Calculated properties

formula & symmetry & method & remark & result & experiment \\
\hline
TiRuO$_{4}$ (titanium ruthenium oxide) & I4$_{1}$md & r2SCANh & - & largest local moment 1.08 μB; J$_{s}$ 0.00 T; magnetic energy difference ΔE = E$_{other}$ − E$_{FM}$ (lowest-energy other order) -130 meV per magnetic atom & - \\
YMn2IrPd2 & Pmmm & r2SCAN meta-GGA & - & largest local moment 3.95 μB; J$_{s}$ 0.03 T; Fermi-level spin polarization magnitude 3 %; magnetic energy difference ΔE = E$_{other}$ − E$_{FM}$ (lowest-energy other order) -215 meV per magnetic atom & - \\
Y$_{2}$FeC (yttrium iron carbide) & C2/m & r2SCAN meta-GGA & the magnetic order is undecided & largest local moment 2.57 μB; J$_{s}$ 0.29 T; Fermi-level spin polarization magnitude 72 % & - \\
Li$_{2}$Mn$_{4}$GaGe (lithium manganese gallium germanide) & P4/mmm & r2SCAN meta-GGA & - & largest local moment 3.83 μB; J$_{s}$ 0.00 T; Fermi-level spin polarization magnitude 0.00 %; magnetic energy difference ΔE = E$_{other}$ − E$_{FM}$ (lowest-energy other order) -122 meV per magnetic atom & - \\
Fe$_{4}$Lu$_{2}$GeSiC$_{2}$ & Amm2 & r2SCAN meta-GGA & - & largest local moment 1.96 μB; J$_{s}$ 0.00 T; Fermi-level spin polarization magnitude 0.00 %; magnetic energy difference ΔE = E$_{other}$ − E$_{FM}$ (lowest-energy other order) -137 meV per magnetic atom & - \\
CuBa$_{5}$C$_{2}$O$_{2}$ & Pm & r2SCAN meta-GGA & the magnetic order is undecided & largest local moment 0.05 μB; J$_{s}$ 0.01 T; Fermi-level spin polarization magnitude 6 % & - \\
CrSn$_{2}$O$_{6}$ (chromium tin oxide) & P$\bar{4}$2$_{1}$m & r2SCAN+U+rVV10 & the magnetic order is undecided & largest local moment 1.99 μB & - \\
CuSrS$_{2}$O$_{6}$ & P$\bar{1}$ & r2SCAN meta-GGA & the magnetic order is undecided & largest local moment 0.44 μB; J$_{s}$ 0.06 T; Fermi-level spin polarization magnitude 74 %; magnetic energy difference ΔE = E$_{other}$ − E$_{FM}$ (lowest-energy other order) 0.0 meV per magnetic atom & - \\
La2CuFeO6 & R-3 & r2SCAN+U & - & largest local moment 3.75 μB; J$_{s}$ 0.30 T; magnetic energy difference ΔE = E$_{other}$ − E$_{FM}$ (lowest-energy other order) 115 meV per magnetic atom & - \\
Eu$_{3}$Hf$_{3}$Sb$_{4}$ (europium hafnium antimonide) & P$\bar{3}$1m & r2SCAN meta-GGA & the magnetic order is undecided & largest local moment 6.86 μB; J$_{s}$ 0.26 T; Fermi-level spin polarization magnitude 30 %; magnetic energy difference ΔE = E$_{other}$ − E$_{FM}$ (lowest-energy other order) -1 meV per magnetic atom & - \\
RuMnBaNaO$_{6}$ & F$\bar{4}$3m & r2SCAN meta-GGA & - & largest local moment 2.36 μB; J$_{s}$ 0.01 T; magnetic energy difference ΔE = E$_{other}$ − E$_{FM}$ (lowest-energy other order) -202 meV per magnetic atom & - \\
Hf6MnTe2 & P-62m & r2SCAN meta-GGA & - & largest local moment 2.29 μB; J$_{s}$ 0.14 T; Fermi-level spin polarization magnitude 7 %; magnetic energy difference ΔE = E$_{other}$ − E$_{FM}$ (lowest-energy other order) 26.6 meV per magnetic atom & - \\
Ca-Mn-Sn compound CaMnSn & P$\bar{6}$2m & r2SCAN meta-GGA & - & largest local moment 4.32 μB; J$_{s}$ 0.00 T; Fermi-level spin polarization magnitude 0.00 %; magnetic energy difference ΔE = E$_{other}$ − E$_{FM}$ (lowest-energy other order) -115 meV per magnetic atom & - \\
In$_{2}$V$_{2}$Te$_{5}$ (indium vanadium telluride) & P3m1 & r2SCAN+rVV10 & - & largest local moment 2.55 μB; J$_{s}$ 0.00 T; Fermi-level spin polarization magnitude 30 %; magnetic energy difference ΔE = E$_{other}$ − E$_{FM}$ (lowest-energy other order) -67 meV per magnetic atom & - \\
SrRu$_{2}$Si (strontium ruthenium silicide) & Pnma & r2SCAN meta-GGA & - & largest local moment 0.80 μB; J$_{s}$ 0.00 T; Fermi-level spin polarization magnitude 0.00 %; magnetic energy difference ΔE = E$_{other}$ − E$_{FM}$ (lowest-energy other order) -6 meV per magnetic atom & - \\
Cu$_{2}$NiWO$_{5}$ (copper nickel tungsten oxide) & P$\bar{1}$ & r2SCAN+U & - & largest local moment 1.63 μB; J$_{s}$ 0.00 T; magnetic energy difference ΔE = E$_{other}$ − E$_{FM}$ (lowest-energy other order) -7 meV per magnetic atom & - \\
CuWF$_{8}$ (copper tungsten fluoride) & P2$_{1}$ & r2SCAN+rVV10 & - & largest local moment 0.74 μB; J$_{s}$ 0.00 T; magnetic energy difference ΔE = E$_{other}$ − E$_{FM}$ (lowest-energy other order) -29 meV per magnetic atom & - \\
Ba3Al2Ir2O12 & Pn-3m & r2SCAN meta-GGA & - & largest local moment 1.01 μB; J$_{s}$ 0.00 T; magnetic energy difference ΔE = E$_{other}$ − E$_{FM}$ (lowest-energy other order) -103 meV per magnetic atom & - \\
cubic SRO & - & r2SCAN meta-GGA & - & largest local moment 1.17 μB; J$_{s}$ 0.40 T; Fermi-level spin polarization magnitude 66 %; magnetic energy difference ΔE = E$_{other}$ − E$_{FM}$ (lowest-energy other order) 18 meV per magnetic atom & SrRuO3 (Pnma): saturation magnetisation = 0.2 T; SrRuO3 (perovskite, Pnma): ordered moment = 1.4 μB (for Ru, neutron diffraction) \\
L12 PtFe$_{3}$ & Pm$\bar{3}$m & r2SCAN meta-GGA & - & largest local moment 3.11 μB; J$_{s}$ 2.08 T; Fermi-level spin polarization magnitude 77 %; magnetic energy difference ΔE = E$_{other}$ − E$_{FM}$ (lowest-energy other order) 118 meV per magnetic atom & ordered moment = 2.7 μB (ordered fcc, for Fe), saturation moment per atom = 2.2 μB (Cu3Au (L1_2) type, ordered, extrapolated to 0 K, magnetization) \\
Li₂Mn(CO₃)₂(O₂) & P1̄, #2 & r2SCAN+U & - & largest local moment 2.62 μB; J$_{s}$ 0.00 T; magnetic energy difference ΔE = E$_{other}$ − E$_{FM}$ (lowest-energy other order) -19 meV per magnetic atom & - \\
Ca$_{2}$Mg$_{7}$TcC$_{10}$N$_{20}$ & P$\bar{3}$m1 & r2SCAN meta-GGA & the magnetic order is undecided & largest local moment 0.79 μB; J$_{s}$ 0.03 T; Fermi-level spin polarization magnitude 99 %; magnetic energy difference ΔE = E$_{other}$ − E$_{FM}$ (lowest-energy other order) 0.0 meV per magnetic atom & - \\
RuScGdLa$_{2}$I$_{5}$ & P1 & r2SCAN meta-GGA & - & largest local moment 7.24 μB; J$_{s}$ 0.00 T; magnetic energy difference ΔE = E$_{other}$ − E$_{FM}$ (lowest-energy other order) -10 meV per magnetic atom & - \\
CrVO$_{3}$ (chromium vanadium oxide) & Ibca & r2SCAN+U & the magnetic order is undecided & largest local moment 2.46 μB; J$_{s}$ 0.69 T; magnetic energy difference ΔE = E$_{other}$ − E$_{FM}$ (lowest-energy other order) -1 meV per magnetic atom & - \\